Simulation summary

According to LAK on r2SCAN geometries, an In atom (bonded to 5 O; 3.36 Å from the defect) at interstitial H (charge -1; as a hydroxyl; nearest metals In at 2.6 Å, In at 3.0 Å, In at 3.0 Å, In at 3.3 Å and In at 3.3 Å) in In-Zn-O in the amorphous phase (In:Zn at. ratio 5:1) (remark: such values missed their lab check, which had only other elements; a learned potential made the glass; the structure isn't a minimum in HSE06; it may ionize in a larger cell; metals trap two of the electrons, and in HSE06 such forms are almost never as stable as charge +1; includes a lasting rearrangement of the glass; the sign means little, as η is near 1) has a quadrupole coupling constant C_Q of ¹¹⁵In of 228 MHz. At the DFT-r2SCAN level, an In atom (bonded to 5 O; 3.59 Å from the defect) at an O vacancy (charge 0; the missing O was bonded to 4 Zn; nearest metals Zn at 1.6 Å, Zn at 1.7 Å, Zn at 1.8 Å, Zn at 2.0 Å and Zn at 3.4 Å) in In-Zn-O in the amorphous phase (In:Zn at. ratio 1:5) (remark: such values missed their lab check, which had only other elements; a learned potential made the glass) shows a quadrupole coupling constant C_Q of ¹¹⁵In of -153 MHz and a quadrupole asymmetry parameter η of 0.40. At the LAK on r2SCAN geometries level, an In atom (bonded to 6 O; 2.98 Å from the defect) at interstitial H (charge -1; as a hydroxyl; nearest metals Zn at 2.3 Å, Zn at 2.5 Å, In at 2.6 Å, In at 2.6 Å and In at 2.8 Å) in amorphous In-Zn oxide (In:Zn = 1:2) (remark: such values missed their lab check, which had only other elements; a learned potential made the glass; it may ionize in a larger cell; metals trap two of the electrons, and in HSE06 such forms are almost never as stable as charge +1; includes a lasting rearrangement of the glass) shows a quadrupole coupling constant C_Q of ¹¹⁵In of -87 MHz. At the DFT-r2SCAN level, an In atom (with a share of the trapped electrons; neighbours O at 2.07, 2.12 and 2.22 Å; nearest metal In at 2.86 Å; 3.28 Å from the defect) at interstitial H (charge -1; as a hydroxyl; nearest metals In at 2.6 Å, In at 2.6 Å, In at 2.8 Å, In at 2.9 Å and In at 3.3 Å) in In-Ga-O in the amorphous phase (In:Ga at. ratio 2:1) (remark: such values missed their lab check, which had only other elements; a learned potential made the glass; metals trap two of the electrons, and in HSE06 such forms are almost never as stable as charge +1) shows a quadrupole coupling constant C_Q of ¹¹⁵In of 230 MHz and a quadrupole asymmetry parameter η of 0.76. At the LAK on r2SCAN geometries level, an In atom (bonded to 4 O and 1 H; to 5 O without the defect; 1.87 Å from the defect) at interstitial H (charge -1; as H on metal; nearest metals Zn at 1.6 Å, In at 1.9 Å, Zn at 2.7 Å, Zn at 3.0 Å and Zn at 3.1 Å) in In-Zn-O in the amorphous phase (In:Zn at. ratio 1:3) (remark: such values missed their lab check, which had only other elements; a learned potential made the glass; usually not the lowest form at this charge) shows a quadrupole coupling constant C_Q of ¹¹⁵In of -51 MHz. According to LAK on r2SCAN geometries, an In atom (bonded to 6 O; 3.60 Å from the defect) at interstitial H (charge -1; as H on metal; nearest metals In at 1.8 Å, In at 1.9 Å, Zn at 2.9 Å, In at 3.0 Å and In at 3.2 Å) in amorphous In-Zn oxide (In:Zn = 2:1) (remark: such values missed their lab check, which had only other elements; a learned potential made the glass; usually not the lowest form at this charge) has a quadrupole coupling constant C_Q of ¹¹⁵In of 107 MHz. At the LAK on r2SCAN geometries level, an In atom (bonded to 5 O; to 6 O without the defect; 2.85 Å from the defect) at an O vacancy holding two H (charge 0; as two H on metals; the missing O was bonded to 3 In and 1 Zn; nearest metals Zn at 1.9 Å, In at 2.1 Å, In at 2.2 Å, In at 2.8 Å and In at 3.0 Å) in In-Zn-O in the amorphous phase (In:Zn at. ratio 1:1) (remark: such values missed their lab check, which had only other elements; a learned potential made the glass) shows a quadrupole coupling constant C_Q of ¹¹⁵In of 141 MHz. According to LAK on r2SCAN geometries, an In atom (bonded to 5 O at 2.06 to 2.25 Å) in In2O3 in the amorphous state (quenched structure 5, no defects) (remark: such values missed their lab check, which had only other elements; a learned potential made the glass) has a quadrupole coupling constant C_Q of ¹¹⁵In of 242 MHz. At the HSE06 on r2SCAN geometries level, an In atom (bonded to 6 O; to 5 O without the defect; 2.74 Å from the defect) at an O vacancy with two H 2.2 and 4.7 Å away (charge +2; as one H on metal and a hydroxyl; the missing O was bonded to 2 In, 1 Ga and 1 Zn; the metals nearest to the vacant site are Zn at 2.0 Å, Ga at 2.1 Å, In at 2.5 Å, In at 2.9 Å and Ga at 3.2 Å) in amorphous indium gallium zinc oxide with an atomic ratio of In:Ga:Zn = 1:2:1 (remark: such values missed their lab check, which had only other elements; a learned potential made the glass) shows a quadrupole coupling constant C_Q of ¹¹⁵In of -249 MHz. According to HSE06 on r2SCAN geometries, an In atom (bonded to 4 O; 3.61 Å from the defect) at an O vacancy with one H 2.1 Å away (charge -1; as H on metal; the missing O was bonded to 3 In and 1 Zn; the metals nearest to the vacant site are Zn at 1.7 Å, In at 1.7 Å, In at 2.1 Å, In at 2.6 Å and Zn at 3.6 Å) in amorphous indium gallium zinc oxide with an atomic ratio of In:Ga:Zn = 2:1:2 (remark: such values missed their lab check, which had only other elements; a learned potential made the glass; it may ionize in a larger cell; metals trap two of the electrons, and in HSE06 such forms are almost never as stable as charge +1) has a quadrupole coupling constant C_Q of ¹¹⁵In of -298 MHz. At the HSE06 on r2SCAN geometries level, an In atom (bonded to 6 O; 2.77 Å from the defect) at interstitial H (charge -1; as a hydroxyl; nearest metals Ga at 2.3 Å, Ga at 2.4 Å, In at 2.7 Å, In at 2.8 Å and In at 3.0 Å) in amorphous In-Ga-Zn oxide (In:Ga:Zn = 2:3:1) (remark: such values missed their lab check, which had only other elements; a learned potential made the glass; metals trap two of the electrons, and in HSE06 such forms are almost never as stable as charge +1; includes a lasting rearrangement of the glass) shows a quadrupole coupling constant C_Q of ¹¹⁵In of -204 MHz. At the LAK on r2SCAN geometries level, an In atom (bonded to 6 O at 2.08 to 2.35 Å) in amorphous indium gallium zinc oxide with an atomic ratio of In:Ga:Zn = 5:1:6 (quenched structure 7, no defects) (remark: such values missed their lab check, which had only other elements; a learned potential made the glass) shows a quadrupole coupling constant C_Q of ¹¹⁵In of -196 MHz. At the HSE06 on r2SCAN geometries level, an In atom (bonded to 6 O; 3.09 Å from the defect) at interstitial H (charge +1; as a hydroxyl; nearest metals Ga at 2.4 Å, In at 2.6 Å, In at 2.7 Å, In at 2.9 Å and In at 3.1 Å) in In-Ga-O in the amorphous phase (In:Ga at. ratio 3:1) (remark: such values missed their lab check, which had only other elements; a learned potential made the glass) shows a quadrupole coupling constant C_Q of ¹¹⁵In of -172 MHz. At the r2SCAN with semicore states level, an In atom (bonded to 6 O at 2.02 to 2.36 Å) in amorphous indium gallium zinc oxide with an atomic ratio of In:Ga:Zn = 10:1:1 (quenched structure 5, no defects) (remark: such values missed their lab check, which had only other elements; a learned potential made the glass) shows a quadrupole coupling constant C_Q of ¹¹⁵In of -330 MHz. According to DFT-r2SCAN, an In atom (bonded to 4 O; 3.24 Å from the defect) at an O vacancy holding two H (charge 0; as two H on metals; the missing O was bonded to 3 Ga; nearest metals Ga at 2.1 Å, Ga at 2.3 Å, Ga at 2.9 Å, Zn at 3.0 Å and Ga at 3.2 Å) in amorphous indium gallium zinc oxide with an atomic ratio of In:Ga:Zn = 1:4:1 (remark: such values missed their lab check, which had only other elements; a learned potential made the glass; includes a lasting rearrangement of the glass) has a quadrupole coupling constant C_Q of ¹¹⁵In of 206 MHz and a quadrupole asymmetry parameter η of 0.48. According to HSE06 on r2SCAN geometries, an In atom (bonded to 5 O; to 6 O without the defect; 2.63 Å from the defect) at an O vacancy (charge +2; the missing O was bonded to 2 In and 1 Zn; nearest metals Zn at 2.2 Å, In at 2.6 Å, In at 2.6 Å, Zn at 2.9 Å and In at 3.1 Å) in amorphous indium gallium zinc oxide with an atomic ratio of In:Ga:Zn = 3:1:2 (remark: such values missed their lab check, which had only other elements; a learned potential made the glass) has a quadrupole coupling constant C_Q of ¹¹⁵In of -298 MHz. According to LAK on r2SCAN geometries, an In atom (bonded to 5 O; 2.69 Å from the defect) at interstitial H (charge +1; as a hydroxyl; nearest metals Ga at 2.5 Å, In at 2.6 Å, In at 2.7 Å, Ga at 2.9 Å and Zn at 3.0 Å) in amorphous In-Ga-Zn oxide (In:Ga:Zn = 1:1:2) (remark: such values missed their lab check, which had only other elements; a learned potential made the glass) has a quadrupole coupling constant C_Q of ¹¹⁵In of -243 MHz. At the LAK on r2SCAN geometries level, an In atom (bonded to 5 O; 3.75 Å from the defect) at an O vacancy (charge 0; the missing O was bonded to 1 Ga and 3 Zn; nearest metals Ga at 1.6 Å, Zn at 1.7 Å, Zn at 1.8 Å, Zn at 2.7 Å and Zn at 3.0 Å) in amorphous In-Ga-Zn oxide (In:Ga:Zn = 1:3:6) (remark: such values missed their lab check, which had only other elements; a learned potential made the glass) shows a quadrupole coupling constant C_Q of ¹¹⁵In of 250 MHz. At the LAK on r2SCAN geometries level, an In atom (bonded to 4 O; to 5 O without the defect; 2.73 Å from the defect) at an O vacancy holding two H (charge +2; as one H on metal and a hydroxyl; the missing O was bonded to 2 In and 1 Ga; nearest metals Ga at 1.9 Å, In at 2.7 Å, Ga at 3.0 Å, Ga at 3.2 Å and In at 3.4 Å) in amorphous In-Ga oxide (In:Ga = 1:2) (remark: such values missed their lab check, which had only other elements; a learned potential made the glass) shows a quadrupole coupling constant C_Q of ¹¹⁵In of 281 MHz. At the r2SCAN with semicore states level, an In atom (bonded to 6 O at 2.13 to 2.29 Å) in amorphous indium gallium zinc oxide with an atomic ratio of In:Ga:Zn = 3:2:1 (quenched structure 5, no defects) (remark: such values missed their lab check, which had only other elements; a learned potential made the glass) shows a quadrupole coupling constant C_Q of ¹¹⁵In of -177 MHz. At the HSE06 on r2SCAN geometries level, an In atom (bonded to 5 O; 3.48 Å from the defect) at interstitial H (charge -1; as a hydroxyl; nearest metals Ga at 2.6 Å, Ga at 2.7 Å, In at 2.9 Å, Ga at 3.0 Å and Ga at 3.4 Å) in amorphous InGaZnO4 (remark: such values missed their lab check, which had only other elements; a learned potential made the glass; metals trap two of the electrons, and in HSE06 such forms are almost never as stable as charge +1; includes a lasting rearrangement of the glass) shows a quadrupole coupling constant C_Q of ¹¹⁵In of -154 MHz. At the LAK on r2SCAN geometries level, an In atom (bonded to 7 O at 2.07 to 2.55 Å) in amorphous In-Ga-Zn oxide (In:Ga:Zn = 4:1:1) (defect-free, quenched sample 7) (remark: such values missed their lab check, which had only other elements; a learned potential made the glass) shows a quadrupole coupling constant C_Q of ¹¹⁵In of -224 MHz. At the r2SCAN with semicore states level, an In atom (bonded to 6 O at 2.03 to 2.37 Å) in amorphous indium gallium zinc oxide with an atomic ratio of In:Ga:Zn = 2:1:3 (quenched structure 4, no defects) (remark: such values missed their lab check, which had only other elements; a learned potential made the glass; the sign means little, as η is near 1) shows a quadrupole coupling constant C_Q of ¹¹⁵In of -349 MHz. According to r2SCAN with semicore states, an In atom (bonded to 6 O at 2.11 to 2.46 Å) in In-Ga-O in the amorphous phase (In:Ga at. ratio 1:5) (quenched structure 6, no defects) (remark: such values missed their lab check, which had only other elements; a learned potential made the glass) has a quadrupole coupling constant C_Q of ¹¹⁵In of 179 MHz. According to r2SCAN with semicore states, an In atom (bonded to 6 O at 2.11 to 2.49 Å) in amorphous indium gallium zinc oxide with an atomic ratio of In:Ga:Zn = 5:1:3 (quenched structure 5, no defects) (remark: such values missed their lab check, which had only other elements; a learned potential made the glass) has a quadrupole coupling constant C_Q of ¹¹⁵In of 360 MHz. At the LAK on r2SCAN geometries level, an In atom (bonded to 4 O and 1 H; to 6 O without the defect; 2.04 Å from the defect) at an O vacancy holding one H (charge +1; as H on metal; the missing O was bonded to 4 In; nearest metals In at 2.1 Å, In at 2.3 Å, In at 2.3 Å, In at 2.5 Å and In at 3.1 Å) in amorphous indium gallium zinc oxide with an atomic ratio of In:Ga:Zn = 3:1:1 (remark: such values missed their lab check, which had only other elements; a learned potential made the glass) shows a quadrupole coupling constant C_Q of ¹¹⁵In of -156 MHz. At the LAK on r2SCAN geometries level, an In atom (bonded to 5 O; 2.58 Å from the defect) at an O vacancy holding one H (charge -1; as H on metal; the missing O was bonded to 2 In and 1 Ga; nearest metals In at 1.8 Å, In at 1.8 Å, Ga at 2.1 Å, In at 3.1 Å and Ga at 3.2 Å) in amorphous indium gallium zinc oxide with an atomic ratio of In:Ga:Zn = 4:2:3 (remark: such values missed their lab check, which had only other elements; a learned potential made the glass; it may ionize in a larger cell; metals trap two of the electrons, and in HSE06 such forms are almost never as stable as charge +1) shows a quadrupole coupling constant C_Q of ¹¹⁵In of 185 MHz.